Calculated properties

[DFT-HSE06] double perovskite Ba2INaO6(110) surface, 8.8 Å thick film: ionization potential (IP) = 6.67 eV
[DFT-PBEsol] AcCN2F [P21/m], (010) surface, 10.3 Å film: ionization potential (IP) = 4.54 eV
[DFT-HSE06] sodium hexafluoroscandate (Na3ScF6) [#14], (001)-oriented surface, 12.2 Å thick film: ionization potential (IP) = 9.06 eV
[DFT-r2SCAN] HfO4V(001) surface [#14], 4.9 Å thick film: ionization potential (IP) = 6.04 eV
[DFT-HSE06] BaCd2Cs2Te4(010) surface [#12], 4.7 Å thick film: ionization potential (IP) = 4.68 eV
[r2SCAN+D4] BiIn2GaS6 [P21/m], (010) surface, 7.6 Å film: ionization potential (IP) = 6.56 eV
[DFT-PBEsol] Cd5S2Se3 [I-4m2], (100) surface, 4.2 Å film: ionization potential (IP) = 5.72 eV
[r2SCAN+rVV10] PbSr3Te4(110) surface [#123], 13.1 Å thick film: ionization potential (IP) = 4.79 eV
[DFT-HSE06] HgMgS3Zn(010) surface [#44], 4.0 Å thick film: ionization potential (IP) = 6.49 eV
[HSE12] KCN [Cc], (010) surface, 8.7 Å film: ionization potential (IP) = 7.55 eV
[DFT-HSE06] GaInSeTe, substitutional Pb on the In site in a sheet, substituted fraction x = 1/9 (remark: doubtful): ionization potential (IP) = 4.46 eV
[mBEEF] S2Se4Sn2Ti [#12], 2D slab, 2-layer stack: ionization potential (IP) = 6.20 eV
[DFT-PBEsol] Pb4CdS5 [Immm], (100) surface, 4.1 Å film (remark: doubtful: the cells may differ in a second way, such as a distortion that only some of them made, so their differences needn't come from the stated change): ionization potential (IP) = 4.97 eV
[rVV10] PtS4Se2Sn2 [#8], 2D slab, number of layers: 1 (remark: doubtful): ionization potential (IP) = 6.14 eV
[SCAN] AlAs2B2P(100) surface [#44], 3.5 Å thick film: ionization potential (IP) = 5.82 eV
[HSE12s] Cs2Pt2NiSe4 [Fmmm], (110) surface, 5.7 Å film: ionization potential (IP) = 3.91 eV